When Rb3NbSe4 in P-421c is calculated with DFT-PBE, the ρ_calc is 3.63 g/cm3, the energy relative to competing phases is -164 meV per atom and the cohesive energy per atom is 3.60 eV/atom.

We ran DFT-r2SCAN on Eu2LuBe2Si4 in #38 and found that its ρ_calc is 6.01 g/cm3, its cohesive energy per atom is 4.45 eV/atom and its D(E_F) is 0.53 per eV per atom.

When Cs3VO4 in #31 is calculated with DFT-PBE, the ρ_calc is 3.99 g/cm3 and the cohesive energy per atom is 4.63 eV/atom.

We ran DFT-r2SCAN on K9Pb in #164 (without spin polarization) and found that its ρ_calc is 1.30 g/cm3, its cohesive energy per atom is 1.08 eV/atom and its D(E_F) is 0.667 per eV per atom.

When MnCrO4 in #1 is calculated with r²SCAN+U, the ρ_calc is 4.94 g/cm3 and the energy relative to competing phases is 53 meV per atom.

When TiTa2N2 in #166 is calculated with DFT-r2SCAN, the ρ_calc is 12.32 g/cm3, the energy relative to competing phases is 54 meV per atom, the cohesive energy per atom is 7.38 eV/atom and the D(E_F) is 0.42 per eV per atom.

When RbLiY2S4 in #166 is calculated with r²SCAN+rVV10, the ρ_calc is 3.52 g/cm3, the energy relative to competing phases is 6 meV per atom and the cohesive energy per atom is 5.08 eV/atom.

We ran r²SCAN+rVV10 on KIrS2 in R-3m and found that its ρ_calc is 6.24 g/cm3, its energy relative to competing phases is -82 meV per atom and its cohesive energy per atom is 4.55 eV/atom.

We ran DFT (LDA) on Cr3Co2GeN in #227 and found that its ρ_calc is 8.56 g/cm3 and its D(E_F) is 1.09 per eV per atom.

When Sc3Cu4Ge2 in #189 (without spin polarization) is calculated with DFT-r2SCAN, the ρ_calc is 6.23 g/cm3, the cohesive energy per atom is 4.50 eV/atom and the D(E_F) is 0.478 per eV per atom.

When ZrVSe4 in #10 is calculated with DFT-r2SCAN, the ρ_calc is 5.26 g/cm3, the energy relative to competing phases is 73 meV per atom, the cohesive energy per atom is 4.57 eV/atom and the D(E_F) is 0.25 per eV per atom.

We ran r²SCAN+U on monazite-type LaCrO4 and found that its ρ_calc is 5.14 g/cm3 and its energy relative to competing phases is -1 meV per atom.

When LiMgNiIn in #216 is calculated with DFT-r2SCAN, the ρ_calc is 5.47 g/cm3, the energy relative to competing phases is -5 meV per atom, the cohesive energy per atom is 2.85 eV/atom and the D(E_F) is 0.39 per eV per atom.

When RbAlF4 in #123 is calculated with DFT-r2SCAN, the ρ_calc is 3.64 g/cm3 and the cohesive energy per atom is 4.88 eV/atom.

When CdVF4 in #13 is calculated with DFT-r2SCAN, the ρ_calc is 4.90 g/cm3, the energy relative to competing phases is 80 meV per atom and the cohesive energy per atom is 4.28 eV/atom.

We ran r²SCAN+U on Ba2HoWO6 in I4/mmm and found that its ρ_calc is 8.04 g/cm3 and its energy relative to competing phases is -14 meV per atom.